crystal, system, theory, remark, result
polar orthorhombic (Pca21) Hf0.5Zr0.5O2 with Sr on 3.12% of the cation sites and compensating vacancies on 1.56% of the O sites, "ε_biax = -2%, (001) film, one Zr16Hf15SrO63 SQS, monodomain, axes: 1 long, 3 along P (P = 0 in fluorite)", DFT-PBEsol, not checked against measurements, elastic constant C11 419 GPa; elastic constant C22 366 GPa; elastic constant C33 388 GPa; elastic constant C23 138 GPa; elastic constant C13 138 GPa; elastic constant C12 186 GPa
Si(001)-(2×1) with first-layer atoms of Ge and all other surface sites capped by H, "reaction Cl* + H* → HCl(g) (recombinative desorption; both atoms leave one Ge atom) with both atoms from the first of two neighbouring top atoms that aren't dimerised (GeH-Cl and GeH-H), surface supercell of 2.36 nm²", ωB97M-V//r2SCAN+rVV10, r2SCAN+rVV10 missed its lab check on barriers, activation barrier 2.16 eV; reverse barrier (from the adsorbed products) 0.74 eV
"BaZrO3 (perovskite, 8 f.u. cell, 6 Ca in place of Ba)", "one SQS supercell relaxed to zero stress, P42mc symmetry", r2SCAN+rVV10, not checked against measurements, effective coordination number of Ba 9.6; largest displacement of Ba from its ideal site 0.09 Å; mean bond length of Zr 2.097 Å; shortest bond of Zr 2.059 Å; effective coordination number of Zr 5.9; largest displacement of Zr from its ideal site 0.12 Å
wz-Al0.75Sc0.25N alloyed with P at an anion fraction of 4.17%, "stress-free, Al36Sc12P2N46 SQS supercell, one configuration", DFT-HSE06, -, longitudinal sound speed along c at open circuit 9.48 km/s